| Crystal | Symmetry | System | experiment | Functional | Bulk modulus [GPa] |
|---|---|---|---|---|---|
| cubic CuScGe | F-43m, #216 | - | - | DFT-r2SCAN | 107 |
| orthorhombic MgYSi | Pnma, #62 | - | - | DFT-r2SCAN | 74 |
| tetragonal AgTl2SbSe4 | I-42m, #121 | - | - | r2SCAN+rVV10 | 30 |
| Zr2CS | R-3m | - | Zr2CS (MAX phase, P63/mmc): bulk modulus = 186 GPa | DFT-r2SCAN | 165 |
| cubic AcB6 | Pm-3m, #221 | spin-restricted | - | DFT-PBE | 174 |
| orthorhombic BeNiW | Pnma, #62 | - | - | DFT-r2SCAN | 256 |
| hexagonal Zn9Cd | P-6m2, #187 | - | - | DFT-r2SCAN | 74 |
| ReFeB | Pnma | - | - | DFT-PBE | 353 |
| triclinic Cu2AgK3O6 | P-1, #2 | - | - | r2SCAN+rVV10 | 64 |
| VSiN2 | R-3m | - | - | DFT-r2SCAN | 268 |
| cubic NiLiH3 | Pm-3m, #221 | - | - | DFT-PBE | 92 |
| Mo2CoB2 | Immm | - | - | DFT-r2SCAN | 327 |
| monoclinic EuB2O4 | C2/c, #15 | - | - | DFT-r2SCAN | 76 |
| tetragonal PdCs2F4 | P4_2/mnm, #136 | - | - | r2SCAN+rVV10 | 21 |
| LiRuGa2 | Fm-3m | - | - | DFT-r2SCAN | 132 |
| BeO | Fm-3m | - | BeO (wurtzite, P63mc): bulk modulus = 212 GPa (K' fixed at 4) | DFT-r2SCAN | 261 |
| GdTi3Ni3Sn4 | R3m | - | - | DFT-r2SCAN | 107 |
| Fe3Al2Si3O12 | Ia-3d | - | bulk modulus = 175 GPa (almandine garnet, 298 K, isothermal, Birch-Murnaghan fit, static compression) | r2SCAN+U | 179 |
| Th2Ir2In | P4/mbm | - | - | DFT-r2SCAN | 132 |
| tetragonal BaTl4Te3 | P4/ncc, #130 | - | - | r2SCAN+rVV10 | 23 |
| δ-AuSn | P63/mmc | - | - | r2SCAN+rVV10 | 92 |
| ScNi4Al | F-43m | - | - | DFT-r2SCAN | 173 |
| KIr2Si2 | I4/mmm | - | - | DFT-r2SCAN | 60 |
| tetragonal Y2SbO2 | I4/mmm, #139 | - | - | DFT-r2SCAN | 80 |
| triclinic WOCl3 | P-1, #2 | - | - | r2SCAN+rVV10 | 20 |
| trigonal EuGe2 | P-3m1, #164 | - | - | DFT-r2SCAN | 53 |
| Nb3Mo2N6 | P-6m2 | - | - | DFT-PBE | 322 |
| orthorhombic NiCoSi | Pnma, #62 | - | - | DFT-r2SCAN | 210 |
| monoclinic VTaCsO5 | C2/m, #12 | - | - | DFT-r2SCAN | 68 |
| Cr2B | I4/mcm | - | - | DFT-r2SCAN | 314 |
| tetragonal Rh2KAs2 | I4/mmm, #139 | - | - | DFT-r2SCAN | 53 |
| Ni3Pb2S2 | R-3m | - | - | DFT-r2SCAN | 69 |